First-principles data

Within r²SCAN shifted to the HSE06 gap, rubidium calcium plutonium oxide (Rb2CaPuO6) in Fm-3m is found to have a refractive index extrapolated to infinite wavelength of 2.05, a high-frequency dielectric constant of 4.22, a RI at 589 nm of 2.17, an E_onset (direct absorption, α = 1/μm) of 3.48 eV, a calculated energy difference ΔE (absorption onset minus band gap) of 1.05 eV and an E_onset (direct absorption, α = 10/μm) of 3.52 eV. Within r²SCAN+U+rVV10, potassium thallium vanadium chloride (KTlVCl4) in I4mm is found to have a volume per atom of 26.8 Å^3/atom.